Simulation summary

formula, space group, case, functional, result
Ti3AuAl2, P4/mmm, -, LDA, volume per atom 15.5 A^3/atom
Ca2PdO4, Cmmm, -, MACE-MPA-0 (machine-learned potential), volume per atom 14.4 A^3/atom
CsSbCl6, R-3, biaxially strained by -2.4% in the (0001) plane, GGA-PBEsol, E(ε) − E(0) 1.887 meV atom⁻¹; direction-averaged in-plane stress σip (positive for tension) -0.467 GPa
ZnAlPS, R3m, biaxially strained by -1% in the (10-10) plane, PET-MAD-S 1.6 (machine-learned potential), volume per atom 19.8 A^3/atom
Pd3MgCu2, P-3m1, on the lattice of Pd3AgCu2, MS0, D(E) averaged from about 0.2 eV below to about 0.2 eV above EF 0.437 states/eV per atom
CdSn4S5, I4, -, GGA-PBEsol, formation energy from the elements -0.48 eV per atom
Si3MoRu2, P4/mmm, -, WC, D(E) averaged from about 0.4 eV below to about 0.4 eV above EF 0.498 states/eV per atom
Na2InSbI6, R3, -, GGA-PBEsol, minimum optical phonon frequency ω_min at the Γ point (imaginary modes negative) 27.57 1/cm